Within r2SCAN+rVV10, LaHICl (P6_3mc, hexagonal) is found to have a one-dimensional rms displacement of La atoms at 298 K of 0.101 angstrom, a one-dimensional rms displacement of H atoms at 298 K of 0.163 angstrom, a one-dimensional rms displacement of I atoms at 298 K of 0.118 angstrom and a one-dimensional rms displacement of Cl atoms at 298 K of 0.123 angstrom. Within r2SCAN+U, MgMoF6 (R-3) is found to have a one-dimensional rms displacement of Mg atoms at 298 K of 0.105 angstrom, a one-dimensional rms displacement of Mo atoms at 298 K of 0.094 angstrom and a one-dimensional rms displacement of F atoms at 298 K of 0.131 angstrom. Within r2SCAN+U, CoMgSrF6 (P-31c, trigonal) is found to have a one-dimensional rms displacement of Sr atoms at 298 K of 0.095 angstrom, a one-dimensional rms displacement of Mg atoms at 298 K of 0.094 angstrom, a one-dimensional rms displacement of Co atoms at 298 K of 0.094 angstrom and a one-dimensional rms displacement of F atoms at 298 K of 0.123 angstrom. AuSe2O5 (C2/c) was studied in r2SCAN+rVV10, where its one-dimensional rms displacement of Au atoms at 298 K equals 0.112 angstrom, its one-dimensional rms displacement of Se atoms at 298 K equals 0.107 angstrom and its one-dimensional rms displacement of O atoms at 298 K equals 0.128 angstrom. Within r²SCAN, orthorhombic MgGeN2 (Pna21) is found to have a one-dimensional rms displacement of Mg atoms at 298 K of 0.070 angstrom, a one-dimensional rms displacement of Ge atoms at 298 K of 0.055 angstrom and a one-dimensional rms displacement of N atoms at 298 K of 0.066 angstrom. Within r²SCAN, Nd2MgCu2 (P4/mbm) is found to have a one-dimensional rms displacement of Nd atoms at 298 K of 0.113 angstrom, a one-dimensional rms displacement of Mg atoms at 298 K of 0.128 angstrom and a one-dimensional rms displacement of Cu atoms at 298 K of 0.121 angstrom. Sr2CaS3 (P-3m1) was studied in r2SCAN+rVV10, where its one-dimensional rms displacement of Sr atoms at 298 K equals 0.088 angstrom, its one-dimensional rms displacement of Ca atoms at 298 K equals 0.092 angstrom and its one-dimensional rms displacement of S atoms at 298 K equals 0.090 angstrom. Within r2SCAN+rVV10, C6H12Li2O12S2 (P-1, triclinic) is found to have a one-dimensional rms displacement of Li atoms at 298 K of 0.147 angstrom, a one-dimensional rms displacement of H atoms at 298 K of 0.187 angstrom, a one-dimensional rms displacement of C atoms at 298 K of 0.110 angstrom, a one-dimensional rms displacement of O atoms at 298 K of 0.137 angstrom and a one-dimensional rms displacement of S atoms at 298 K of 0.107 angstrom. Within r2SCAN+U, CuNi3O4 (Cmmm) is found to have a one-dimensional rms displacement of Cu atoms at 298 K of 0.067 angstrom, a one-dimensional rms displacement of Ni atoms at 298 K of 0.063 angstrom and a one-dimensional rms displacement of O atoms at 298 K of 0.072 angstrom. Within r2SCAN+U, CrLa2SbO7 (Imma, orthorhombic) is found to have a one-dimensional rms displacement of La atoms at 298 K of 0.079 angstrom, a one-dimensional rms displacement of Cr atoms at 298 K of 0.059 angstrom, a one-dimensional rms displacement of Sb atoms at 298 K of 0.051 angstrom and a one-dimensional rms displacement of O atoms at 298 K of 0.075 angstrom. hexagonal FeNaCs2F6 (R-3m, rhombohedral) was studied in r2SCAN+U, where its one-dimensional rms displacement of Cs atoms at 298 K equals 0.127 angstrom, its one-dimensional rms displacement of Na atoms at 298 K equals 0.114 angstrom, its one-dimensional rms displacement of Fe atoms at 298 K equals 0.095 angstrom and its one-dimensional rms displacement of F atoms at 298 K equals 0.133 angstrom. Within r2SCAN+rVV10, Hg3AsS4Cl (P6_3mc, hexagonal) is found to have a one-dimensional rms displacement of Hg atoms at 298 K of 0.164 angstrom, a one-dimensional rms displacement of As atoms at 298 K of 0.120 angstrom, a one-dimensional rms displacement of S atoms at 298 K of 0.127 angstrom and a one-dimensional rms displacement of Cl atoms at 298 K of 0.150 angstrom. Within r2SCAN+rVV10, Ca2GeBr6 (P-31m, trigonal) is found to have a one-dimensional rms displacement of Ca atoms at 298 K of 0.150 angstrom, a one-dimensional rms displacement of Ge atoms at 298 K of 0.146 angstrom and a one-dimensional rms displacement of Br atoms at 298 K of 0.152 angstrom. Li4Sr3Si2N6 (C2/m) was studied in r²SCAN, where its one-dimensional rms displacement of Li atoms at 298 K equals 0.108 angstrom, its one-dimensional rms displacement of Sr atoms at 298 K equals 0.097 angstrom, its one-dimensional rms displacement of Si atoms at 298 K equals 0.062 angstrom and its one-dimensional rms displacement of N atoms at 298 K equals 0.078 angstrom. Within r²SCAN, Lu4Ca3O9 (R3, rhombohedral) is found to have a one-dimensional rms displacement of Ca atoms at 298 K of 0.087 angstrom, a one-dimensional rms displacement of Lu atoms at 298 K of 0.066 angstrom and a one-dimensional rms displacement of O atoms at 298 K of 0.089 angstrom. Within r²SCAN, GaRbH2AsO4F3 (C2/c, monoclinic) is found to have a one-dimensional rms displacement of Rb atoms at 298 K of 0.164 angstrom, a one-dimensional rms displacement of Ga atoms at 298 K of 0.099 angstrom, a one-dimensional rms displacement of H atoms at 298 K of 0.191 angstrom, a one-dimensional rms displacement of As atoms at 298 K of 0.113 angstrom, a one-dimensional rms displacement of O atoms at 298 K of 0.154 angstrom and a one-dimensional rms displacement of F atoms at 298 K of 0.134 angstrom.